DFT results

formula	space group	system	functional	remark	result	lab value
IrRhW2	P4/mmm, #123	-	SG4	doubtful: it includes the strain energy of another functional's geometry	formation energy from the elements -0.23 eV/atom	-
AgGa4Ir3La2	P-4m2, #115	neutral Ga vacancy defect (site 2 of 3), relative to the pure elements, supercell of 30 atoms	r2SCAN+rVV10	-	formation enthalpy 2.20 eV	-
CCr2	Fddd, #70	-	PET-OMat-S (machine-learned potential)	-	atomic volume 8.9 Å³ per atom	-
Ba2S2Se2Si	P2_1/m, #11	-	r2SCAN meta-GGA	-	formation energy from the elements -1.79 eV/atom	-
SSeZr	Pmn2_1, #31	2D form, 1-layer	r2SCAN+D3(BJ)-ATM	-	valence band maximum below the vacuum level 6.27 eV	-
CdHg2S4Zn	P3m1, #156	-	Stillinger-Weber (force field)	-	G_H 30.41 GPa; VRH-averaged elastic modulus E 80.41 GPa; second-order elastic constant C11 120.3 GPa; second-order elastic constant C12 54.46 GPa; second-order elastic constant C13 51.03 GPa; second-order elastic constant C33 123.8 GPa	-
PtRh2Ru	I-4m2, #119	(100)-oriented surface, film 7.6 angstroms in thickness	HSE06 hybrid DFT	-	density of states N(E) averaged over approximately E_F ± 0.2 eV 1.108 states/eV per atom	-
Pb6SSe2Te3	P3m1, #156	I incorporated on the Se sublattice (site 2 of 2), 1 of 8 replaced	r2SCAN+rVV10	doubtful	ΔE_sub 0.36 eV	-
BaMgAsF	P4/nmm	P substituting for As, 1 in 8	AM05	doubtful: it includes the strain energy of another functional's geometry	ΔE_sub 0.05 eV	-
CuNi5	P4/mmm, #123	(110)-oriented surface, film 5.2 angstroms in thickness	HSE06 hybrid DFT	-	E_vac − E_F 4.21 eV	-
Sr2Pd2Ga	Fdd2	-	GGA-PBEsol	-	atomic volume 23.5 Å³ per atom	-
ScTi7Ni4	Imma	middle pair	HISS	doubtful: it includes the strain energy of another functional's geometry	pair interaction energy (negative = attractive) -0.093 eV	-
HfNi2Si2	I4/mmm	-	r2SCAN meta-GGA	-	density of states N(E) averaged over approximately E_F ± 0.4 eV 0.528 states/eV per atom	-
cinnabar-type HgSe	-	Si incorporated on the Se sublattice, x_Si = 3.7%	HISS	doubtful	calculated widest DOS gap near the Fermi level E_F 0.739 eV; calculated E_LUMO − E_HOMO 0.739 eV	undoped HgSe (F-43m): band gap = 0.0 eV (zero-gap material)
Cu2GeHgS2Te2	Fmm2, #42	-	r2SCAN meta-GGA	-	mass per unit volume 6.177 g cm⁻³; average nearest-neighbor distance ⟨d_NN⟩ 2.423 Å; a-axis lattice constant 8.294 Å; lattice parameter b 8.337 Å; c-axis lattice parameter 11.19 Å; mean bond length at the S site for 4-fold coordination 2.416 Å	-
Ta2Pd9Ga	P4/mmm	neutral Pd vacancy (site 4 of 4), 24-atom cell	SOGGA	-	density of states N(E) averaged over approximately E_F ± 0.4 eV 0.633 states/eV per atom	-
TaSn2S4Se2	P-3m1	neutral Sn interstitial, 36-atom cell	DFT-LDA	-	density of states N(E) averaged over approximately E_F ± 0.4 eV 0.274 states/eV per atom	-
L12 InPt3	-	(111)-oriented surface, film 4.6 angstroms in thickness	HSE06 hybrid DFT	-	calculated energy gap 0.00 eV	bulk InPt3 (Cu3Au type, Pm-3m): band gap = 0 eV (a metal, no gap)
LaSb2	P4/nmm, #129	(100)-oriented surface, film 13.6 angstroms in thickness	GGA-PBEsol	-	average nearest-neighbor distance ⟨d_NN⟩ 3.131 Å; film thickness measured between the outermost atomic centers 11.61 Å; shortest interatomic distance 2.993 Å	-
AuCu2Hf3Zn3	P-62m, #189	(10-10)-oriented surface, film 12.0 angstroms in thickness	r2SCAN meta-GGA	-	surface energy per unit area 2.35 J m⁻²	-
CoAg7	Fmmm	-	PET-OMat-S (machine-learned potential)	-	atomic volume 17.1 Å³ per atom	-
AlPb2Ti5	I4/mcm, #140	-	EAM (force field)	doubtful: it relaxed to a cell whose proportions differ from the given one's by over 8%; without LO-TO splitting	top zone-centre optical mode 348 cm⁻¹	-
M'-O4TaY	P2/c, #13	Sc incorporated on the Y sublattice, 1 of 4 replaced	N12	doubtful: it includes the strain energy of another functional's geometry	ΔE_sub 0.99 eV	-
Heusler GdInPd2	-	(110)-oriented surface, film 4.8 angstroms in thickness	r2SCAN meta-GGA	-	net magnetization 1.81 μ_B/atom	-
Ti2IrAl3	P63/mmc	Ru substituting for Ir, 1 in 6	GGA-PBEsol	-	ΔE_sub 0.86 eV	-
In2O5Sn	Cmcm, #63	(001)-oriented surface, film 5.2 angstroms in thickness	HSE06 hybrid DFT	-	average nearest-neighbor distance ⟨d_NN⟩ 2.017 Å; film thickness measured between the outermost atomic centers 3.243 Å; shortest interatomic distance 1.965 Å	-
IrTi4Zr	C2/m, #12	(100)-oriented surface, film 12.1 angstroms in thickness	HSE06 hybrid DFT	-	E_vac − E_F 3.50 eV	-
MgAc2O4	I4/mmm	-	SOGGA	doubtful: it includes the strain energy of another functional's geometry	formation energy from the elements -3.17 eV/atom	-
Ba7BiSb2O2	I4/mmm	neutral Ba vacancy (site 2 of 3), 24-atom cell	r2SCAN meta-GGA	-	density of states N(E) averaged over approximately E_F ± 0.4 eV 0.021 states/eV per atom	-
IrO8V2W	Imm2, #44	-	GGA-PBEsol	-	incompressibility 238 GPa	-
Al4Au3Ca2Si2	Cmmm, #65	-	GGA-PBEsol	-	lowest Γ-point phonon frequency excluding acoustic modes (imaginary reported as negative) 58.71 cm⁻¹	-
BaGaGe	P-6m2, #187	-	vdW-DF-C09	-	density of states N(E) averaged over approximately E_F ± 0.4 eV 0.481 states/eV per atom	-